Simulation summary

Q: What does HSE06 hybrid DFT give for LiY2TaO6 [P21/c]?
A: The calculated least direct gap is 5.97 eV, the density is 6.40 g/cm³ and the energy above competing phases is 36 meV/atom.

Task: estimate the HSE06 hybrid DFT result for Sr$_2$PbTiO$_6$ [P2$_1$/c].
Answer: calculated least direct gap 2.18 eV

Q: What does r2SCAN meta-GGA give for Hg3V2O6 [P-1]?
A: The calculated least direct gap is 1.90 eV.

Q: What does HSE06 hybrid DFT give for Zn$_2$PdAuO$_4$ [P2/m]?
A: The calculated least direct gap is 2.00 eV, the density is 8.03 g/cm³ and the energy above competing phases is 93 meV/atom.

Task: estimate the HSE06 hybrid DFT result for Rb$_2$Li$_2$Mg$_3$H$_4$F$_6$ [I4/mmm].
Answer: calculated least direct gap 6.18 eV and calculated band gap with spin-orbit coupling 6.14 eV

Task: estimate the HSE06 hybrid DFT result for AgGaSi2P4 [I-4].
Answer: calculated least direct gap 1.88 eV and calculated band gap with spin-orbit coupling 1.83 eV

Q: What does HSE06 hybrid DFT give for TiWMoO$_8$ [P2$_1$]?
A: The calculated least direct gap is 3.19 eV.

Q: What does HSE06 hybrid DFT give for Mg$_4$ZrN$_4$ [P$\bar{1}$]?
A: The calculated least direct gap is 2.54 eV and the calculated band gap with spin-orbit coupling is 2.41 eV.

Q: What does HSE06 hybrid DFT give for La2RhIrO6 [C2/m]?
A: The calculated least direct gap is 1.87 eV.

Task: estimate the r2SCAN+rVV10 result for germanium(IV) sulfide (GeS$_2$) [Pmc2$_1$].
Answer: calculated least direct gap 1.72 eV

In experiments on GaN (2H, P63mc), the band gap is 3.39 eV (direct). In experiments on GaN (hexagonal, P63mc), the density is 6.1 g/cm³ (293 K).
Task: estimate the HSE06 hybrid DFT result for gallium(III) nitride (GaN) [P4$_2$/mnm].
Answer: calculated least direct gap 3.19 eV, density 5.84 g/cm³ and energy above competing phases 51 meV/atom

Task: estimate the HSE06 hybrid DFT result for AlHf$_6$O$_9$N$_3$ [R3].
Answer: calculated least direct gap 4.85 eV

When PbTiO3 (P4mm) is measured, the density is 7.82 g/cm³ (macedonite, tetragonal, natural mineral).
Task: estimate the HSEsol result for tetragonal PbTiO3 [P4mm].
Answer: calculated least direct gap 3.92 eV, calculated band gap with spin-orbit coupling 2.90 eV, density 7.95 g/cm³ and energy above competing phases -19 meV/atom

Task: estimate the HSE06 hybrid DFT result for Ag$_2$Zn$_2$ThSiO$_4$(AsO$_4$)$_2$ [C2/c].
Answer: calculated least direct gap 3.28 eV

Task: estimate the HSE06 hybrid DFT result for Cs$_2$NaInAs$_2$ [Ibam].
Answer: calculated least direct gap 1.66 eV and calculated band gap with spin-orbit coupling 1.47 eV

Q: What does HSE06 hybrid DFT give for CaHf$_4$TiCo$_4$NiSb$_6$ [P3m1]?
A: The calculated least direct gap is 0.80 eV.

Task: estimate the HSE06 hybrid DFT result for Si$_2$CS$_2$ [I$\bar{4}$m2].
Answer: calculated least direct gap 2.03 eV, density 2.36 g/cm³ and energy above competing phases 128 meV/atom

Task: estimate the r2SCANh result for Li$_2$Ta$_2$OSF$_8$ [P4/n].
Answer: calculated least direct gap 4.52 eV, calculated band gap with spin-orbit coupling 4.34 eV, density 4.48 g/cm³ and energy above competing phases 40 meV/atom

Q: What does HSE06 hybrid DFT give for Pb$_4$GeTe$_5$ [R3m]?
A: The calculated least direct gap is 1.21 eV.

Task: estimate the HSE06 hybrid DFT result for BeGa2O4 [R-3].
Answer: calculated least direct gap 4.96 eV

Q: What does HSE06 hybrid DFT give for Mg$_2$ZnF$_6$ [P4$_2$/mnm]?
A: The calculated least direct gap is 8.27 eV.

Q: What does HSE06 hybrid DFT give for ordered Zr$_{0.75}$Ti$_{0.25}$NbO$_3$N [P1]?
A: The calculated least direct gap is 3.03 eV, the calculated band gap with spin-orbit coupling is 2.90 eV, the density is 5.98 g/cm³ and the energy above competing phases is 41 meV/atom.

Task: estimate the r2SCAN+U result for Cs$_6$MnFeO$_6$ [P2$_1$].
Answer: calculated least direct gap 1.76 eV

Q: What does r2SCAN0 give for HgSi$_2$O$_5$ [P2$_1$/c]?
A: The calculated least direct gap is 6.49 eV, the density is 4.44 g/cm³ and the energy above competing phases is 22 meV/atom.

Task: estimate the HSE06 hybrid DFT result for K$_2$ZnSn [Cmcm].
Answer: calculated least direct gap 0.93 eV, calculated band gap with spin-orbit coupling 0.58 eV, density 3.00 g/cm³ and energy above competing phases -31 meV/atom

Q: What does HSE06 hybrid DFT give for α-trimagnesium dibismuthide?
A: The calculated least direct gap is 0.37 eV.

Q: What does HSE06 hybrid DFT give for cubic N2O4 [Im-3]?
A: The calculated least direct gap is 4.41 eV.

Q: What does HSE06 hybrid DFT give for BaZn2Sb2 [Pnma]?
A: The calculated least direct gap is 0.27 eV.

Q: What does HSE06 hybrid DFT give for Hf$_2$Ru$_3$Sb$_2$ [R3m]?
A: The calculated least direct gap is 1.18 eV.

Q: What does r2SCAN+U give for CuNi$_4$O$_5$ [Cmcm]?
A: The calculated least direct gap is 1.72 eV.

Task: estimate the HSE06 hybrid DFT result for IrPS [P2$_1$3].
Answer: calculated least direct gap 3.19 eV and calculated band gap with spin-orbit coupling 2.62 eV

Task: estimate the HSE06 hybrid DFT result for InGeAsSe [R3m].
Answer: calculated least direct gap 1.05 eV